PBEsol on HSE06 geometries predicts that Zn on Sn's site next to Zn on Sn's site in rutile SnO2 (P42/mnm) (charge -3, spin 1/2, about Cs symmetry, nucleus: Sn with 6 O at 2.02 to 2.09 Å, 4.84 Å from the atom with the most spin, mean of 2 alike) (remark: a mean over unlike nuclei or directions; another electronic state than HSE06's; the isotropic part lacks core polarization) has an isotropic ¹¹⁹Sn hyperfine coupling constant A_iso of 19.2 MHz and an anisotropic ¹¹⁹Sn hyperfine coupling constant b (A∥ = a + 2b) of -0.88 MHz.